## CH$_{3}$CH$_{2}$OH* on Rh(111) at an EtCp precoverage of 1.9 nm⁻², simulation cell of 1.57 nm² in the surface plane
RPBE//rev-vdW-DF2 results
remark: the same calculation in rev-vdW-DF2 missed its lab check on clean surfaces
adsorption energy (negative if bound): 0.10 eV